{"compound": "NOCl2", "space_group": "No. 4", "method": "r2SCAN+D4", "position of the strongest infrared absorption line [cm^-1]": 2044, "integrated molar absorption coefficient of the strongest IR line [km/mol per formula unit]": 359, "ΣI_IR/V (all modes) [km/mol per Å³]": 21.82, "IR intensity ratio I_max/ΣI [%]": 19, "maximum zone-center phonon frequency without the nonanalytic correction [cm^-1]": 2044}